Calculated properties

LC-ωPBE-D3(BJ)/SMD//B3LYP-D4 gives acid hydrolysis of the Si–N bond of Si(OH)2-NH in the Si(OH)2NH(SiH2NH)3 ring (silicon nitride cluster model) with H3O⁺ in aqueous solution (3 further explicit waters, etchant at 1 mol/L, associative path) (remark: this method missed its lab check; in ωB97M-V/SMD it lies below a neighboring minimum, so is no barrier from that side) a ΔG(separated reactants → TS2) at 25 °C (H transfer) of 35.0 kJ/mol and a ΔG(separated reactants → Si-N cleavage TS3) at 25 °C of 41.5 kJ/mol.
ωB97X-D3(BJ) predicts that gaseous Me2SO (name: dimethyl sulfoxide) has a carbon–hydrogen bond length of 1.091 Å, a carbon–sulfur bond length of 1.798 Å and a R_S–O of 1.484 Å.
harmonic transition-state theory on optB88-vdW//rev-vdW-DF2 gives the surface reaction CH2NH2_ads → CHNH2_ads + H_ads on RhAl(110), Al/Rh termination (remark: the same calculation in rev-vdW-DF2 missed its lab check on barriers) a log10(k1/s⁻¹), forward step, T = 200 °C of 6.3, a log10(k1/s⁻¹), forward step, T = 300 °C of 7.4, a log10(k1/s⁻¹), forward step, T = 400 °C of 8.2 and a log10 kb (s⁻¹ per site, unit coverages) at 300 °C of 6.7.
r2SCAN meta-GGA predicts that an O atom (bonded to 1 In, 1 Ga and 1 Zn; 3.42 Å from the defect) at an O vacancy (charge +2; the missing O was bonded to 1 Ga and 2 Zn; nearest metals Ga at 2.5 Å, Zn at 2.8 Å, Zn at 2.9 Å, In at 3.0 Å and Ga at 3.7 Å) in amorphous InGaZnO4 of low density (4.75 g/cm³) (remark: not checked against measurements; a learned potential made the glass; without the cell's charged background, about 0.2 eV higher per unit of positive charge; with the core hole its sign may differ) has an O 1s XPS binding energy shift (initial-state approximation) referenced to the mean of all O sites in the defect-free film of -0.42 eV and an O 1s BE shift (initial state only, same atom, defective minus pristine) of 0.06 eV.
r2SCAN meta-GGA gives the C(Al)-C(O) associate in alpha-aluminum(III) oxide (charge -1, C1 symmetry, local vibrational mode: the highest of 3, shared by the defect's C and C) (remark: its lab check passed, but had no case like this) a ¹²C→¹³C isotope shift of the harmonic frequency with both defect C atoms substituted of -61.5 cm-1.
r2SCAN+SOC gives I (Immm) (r2SCAN structure, axes a < b < c) (remark: without dispersion, so weakly bound layers or chains may lie too far apart; the lattice has imaginary phonons at 295 K in one or more functionals) an areal ballistic conductance for transport normal to the (001) plane of 0.0468 ×10¹⁵ S/m², an areal ballistic conductance for transport normal to the (100) plane of 0.738 ×10¹⁵ S/m², an areal ballistic conductance for transport normal to the (010) plane of 0.300 ×10¹⁵ S/m², an areal ballistic conductance for transport normal to the (110) plane of 0.632 ×10¹⁵ S/m², an areal ballistic conductance for transport normal to the (101) plane of 0.689 ×10¹⁵ S/m² and an areal ballistic conductance for transport normal to the (011) plane of 0.270 ×10¹⁵ S/m².
r2SCAN+rVV10//rev-vdW-DF2 predicts that AlH3(N(CH3)3)* → AlH2(N(CH3)3)* + H* on Al-terminated Al3Ti(110) (remark: this method puts whole depositions too far uphill) has an energy change of the surface reaction, each species adsorbed on its own of -0.19 eV.
r2SCAN + Boltzmann transport predicts that bcc W(100) under a thin melt-quenched Ta layer (layer of 30 atoms per nm², mean of 2 samples, 161 Å² surface cell) (remark: this method missed its lab check; a learned potential made the layer; the bare face reconstructs in this cell; so thin a layer can crystallize, which makes the result depend on the cell; the samples are probably one ordered structure) has a fraction of drift momentum lost in surface scattering, 1 - p (0 if specular) of 0.602 and a Δρ·d per surface, thick-film limit of 11.70 μΩ cm nm.